Simulation summary

- Li<sub>2</sub>ScTa in Pmm2, uniaxial strain ∥ [100]: +1.5%: DFT (PBEsol) mean magnitude of the group velocity on the Fermi surface 3.236 10⁵ m/s, E(ε) − E(0) 0.818 meV/atom, uniaxial stress (+ tensile, − compressive) 1.129 GPa
- simple cubic elemental antimony: r2SCAN+D3(BJ) mean magnitude of the group velocity on the Fermi surface 16.73 10⁵ m/s
- Cu<sub>2</sub>Ni in I4/mmm, (001) in-plane biaxial strain of +1.6%, no out-of-plane cell relaxation: DFT (PBE) mean magnitude of the group velocity on the Fermi surface 4.291 10⁵ m/s, E(ε) − E(0) 5.562 meV/atom, average of the two in-plane principal stresses (tension taken as positive) 4.849 GPa
- AgAuIn in R3m: DFT (PBE) (remark: doubtful) mean magnitude of the group velocity on the Fermi surface 9.602 10⁵ m/s
- In<sub>2</sub>Li in P-3m1: WC mean magnitude of the group velocity on the Fermi surface 9.636 10⁵ m/s
- L11 CuNi: revTPSS mean magnitude of the group velocity on the Fermi surface 3.665 10⁵ m/s
- Ag<sub>3</sub>Ni in P4/mmm, uniaxial strain ∥ [110]: -0.5%: LAK mean magnitude of the group velocity on the Fermi surface 6.103 10⁵ m/s
- IrPt<sub>2</sub> in Immm: DFT (PBE) mean magnitude of the group velocity on the Fermi surface 3.561 10⁵ m/s
- B2 PtTi: rSCAN mean magnitude of the group velocity on the Fermi surface 4.067 10⁵ m/s
- Te (tellurium) in C2/m: DFT-LDA mean magnitude of the group velocity on the Fermi surface 7.559 10⁵ m/s
- L12 TiPd3 in Pm-3m: r2SCAN+SOC mean magnitude of the group velocity on the Fermi surface 2.628 10⁵ m/s, Hill shear modulus 92.69 GPa, Young's modulus E in the Hill approximation 240.6 GPa, C11 284.3 GPa, C12 155.3 GPa, C44 118.2 GPa
- InGaNSb in P3m1, +3% biaxial strain in the (0001) plane: DFT (PBE) (remark: doubtful) mean magnitude of the group velocity on the Fermi surface 4.256 10⁵ m/s, E(ε) − E(0) 14.87 meV/atom